formula	space group	system	functional	remark	result
SnPb3Se2Te2	Fmm2	-	PBEsol	-	highest Gamma-point phonon wavenumber of the calculated cell 116.4 1/cm; mixing energy relative to Pb2SeTe and Sn2SeTe in the Pmm2 structure 2.884 meV/atom
KAgZn3S3O	Cm	-	SevenNet-0 (machine-learned potential)	-	highest Gamma-point phonon wavenumber of the calculated cell 461.4 1/cm
Sc2O2IBr	C2/m	-	HSE06+D3(BJ)	-	highest Gamma-point phonon wavenumber of the calculated cell 610.5 1/cm
KYIn2I2Cl4	P1	-	HSE06	-	highest Gamma-point phonon wavenumber of the calculated cell 249.2 1/cm
Al3GaSi2O10	Pnn2	-	r2SCAN	-	highest Gamma-point phonon wavenumber of the calculated cell 1094 1/cm; mixing energy relative to Al2SiO5 and Ga2SiO5 in the Pnnm structure 1.660 meV/atom
RbIn2IBr2	I4/mmm	-	PBEsol	-	highest Gamma-point phonon wavenumber of the calculated cell 122.7 1/cm
ZrPdZnIn	Imm2	-	PET-OMAD-S (machine-learned potential)	-	highest Gamma-point phonon wavenumber of the calculated cell 199.0 1/cm
MgCd2Ir2Ag	I4mm	-	SevenNet-0 (machine-learned potential)	doubtful: it relaxed to a cell whose proportions differ from the given one's by over 8%	highest Gamma-point phonon wavenumber of the calculated cell 270.8 1/cm; mixing energy relative to Mg3Ir2Ag and Cd3Ir2Ag in the P4/mmm structure -14.90 meV/atom
NbCoPd	Imm2	-	PET-OMat-S (machine-learned potential)	doubtful	highest Gamma-point phonon wavenumber of the calculated cell 215.6 1/cm
NiTa2S2O4	Cm	-	r2SCAN	-	highest Gamma-point phonon wavenumber of the calculated cell 781.9 1/cm; maximum spin magnetic moment on a single atom 1.604 Bohr magnetons
Rb2KInIBr3	Pm	-	PET-OMat-S (machine-learned potential)	-	highest Gamma-point phonon wavenumber of the calculated cell 114.2 1/cm; mixing energy relative to Rb2KInBr4 and Rb2KInI4 in the P2/m structure 7.173 meV/atom
CaNbO3	R-3c	-	SevenNet-0 (machine-learned potential)	-	highest Gamma-point phonon wavenumber of the calculated cell 668.2 1/cm
TaRu2Pt	C2/m	-	MACE-MPA-0 (machine-learned potential)	-	highest Gamma-point phonon wavenumber of the calculated cell 227.4 1/cm
VGaF3	Pm-3m	-	SevenNet-0 (machine-learned potential)	-	highest Gamma-point phonon wavenumber of the calculated cell 391.0 1/cm
Cs2KNaOAt2	Immm	-	SG4	-	highest Gamma-point phonon wavenumber of the calculated cell 266.1 1/cm
Al2Ga3N3O3	Pmm2	-	r2SCAN+D3(BJ)	-	highest Gamma-point phonon wavenumber of the calculated cell 883.8 1/cm; mixing energy relative to Al5N3O3 and Ga5N3O3 in the Pmm2 structure 24.52 meV/atom
Ta3Ga4	Immm	-	PET-OMAD-S (machine-learned potential)	-	highest Gamma-point phonon wavenumber of the calculated cell 274.1 1/cm
Mg3NiO4	Pm-3m	-1.5% [110] uniaxial strain	MACE-MPA-0+D3(BJ) (machine-learned potential)	-	highest Gamma-point phonon wavenumber of the calculated cell 545.0 1/cm; elastic strain energy 1.862 meV/atom; uniaxial stress σ (positive in tension) -4.305 GPa
Sr2SF2	I4/mmm	-	r2SCAN+D4	-	highest Gamma-point phonon wavenumber of the calculated cell 338.7 1/cm
FrCs2I3Cl6	C2/m	-	PET-MAD-S 1.6 (machine-learned potential)	-	highest Gamma-point phonon wavenumber of the calculated cell 260.4 1/cm; mixing energy relative to FrICl2 and CsICl2 in the R-3m structure -2.471 meV/atom
Ba8SiGe3O16	Pm	-	HSE06	-	highest Gamma-point phonon wavenumber of the calculated cell 909.8 1/cm; mixing energy relative to Ba2SiO4 and Ba2GeO4 in the Pnma structure 2.149 meV/atom
NiPdAg2O4	P2/m	-	r2SCAN	-	highest Gamma-point phonon wavenumber of the calculated cell 638.7 1/cm
Rb3NaLiI5	Imm2	-	HISS	-	highest Gamma-point phonon wavenumber of the calculated cell 275.1 1/cm; mixing energy relative to Rb3Li2I5 and Rb3Na2I5 in the Immm structure 6.117 meV/atom
L12 HfPt3	Pm-3m	-	MACE-MPA-0 (machine-learned potential)	-	highest Gamma-point phonon wavenumber of the calculated cell 172.4 1/cm